Calculated properties

At the rMS-RPBEl level, a tungsten-on-scandium substitution in tetragonal ScLaMg₆ (P4/mmm) (1/4 substitution) (remark: doubtful: it includes the strain energy of another functional's geometry) shows a substitutional energy of 3.4 eV.
At the DFT-LDA level, a beryllium-on-aluminum substitution in delafossite AlCuO₂ (R3̄m) (1/7 substitution) (remark: doubtful: it includes the strain energy of another functional's geometry) shows a substitutional energy of 2.9 eV.
At the HSE06 hybrid DFT level, a scandium-on-tantalum substitution (site 2 of 2) in monoclinic TaSi₂C₃ (Cm) (1/6 substitution) (remark: doubtful: it includes the strain energy of another functional's geometry) shows a substitutional energy of -1.4 eV.
At the r2SCAN meta-GGA level, an antimony-on-cadmium substitution (site 2 of 2) in monoclinic Zn₃Cd₂MgSe₆ (Cm) (1/6 substitution) (remark: doubtful) shows a substitutional energy of 3.0 eV.
According to r2SCAN meta-GGA, a tin-on-aluminum substitution in orthorhombic Al₂InSc₃N₆ (Pmmm) (1/8 substitution) has a substitutional energy of 3.8 eV.
According to r2SCAN+SOC, Sn substituting for Al in InAlTe3 (R3m) (1 in 7) (remark: doubtful: it includes the strain energy of another functional's geometry) has a substitutional energy of 0.0 eV.
At the HSE06+D3(BJ) level, a chlorine-on-selenium substitution (next to 2 Ir and 1 Ni) in monoclinic NiIrSe₄ (C2/m) (1/24 substitution) shows a substitutional energy of -0.3 eV.
According to HSE06 hybrid DFT, a molybdenum-on-niobium substitution in trigonal NbTa₄CN₄ (P3m1) (1/4 substitution) (remark: doubtful: it includes the strain energy of another functional's geometry) has a substitutional energy of 0.4 eV.